Computed values

formula & symmetry & case & theory & remark & magnetic moment [μB/atom] \\
\hline
PtVSnS$_6$ & No. 8 & - & MGGAC & - & 0.11 \\
Mn2FeGa & - & (110) film, about 8 Å thick, with Al for the outermost Ga & DFT (PBEsol) & doubtful: the cells may be in different spin or electronic states, so their differences needn't come from the stated change & 0.49 \\